Computed values

initially adsorbate-free hexagonal La2O3(0001) bearing 3.3 adsorbed HF per nm² (1.20 nm² supercell) was studied in r2SCAN+rVV10 (remark: a rebuilt layer, which a real surface needn't reach; from a provisional projection), where its ⟨ICOHP⟩ of intact O–La back bonds, before modification, surface O sites taking up 1 added H equals -4.56 eV and its avg. ICOHP (O–La back bonds, intact), after modification, surface O bound to 1 added H equals -2.42 eV.